DFT results

| formula | symmetry | functional | calculated widest gap in the density of states around EF [eV] | calculated HOMO-LUMO gap [eV] |
|---|---|---|---|---|
| trigonal CdZn5SSe5 | P3m1, #156 | r2SCAN+rVV10 | 1.784 | 1.784 |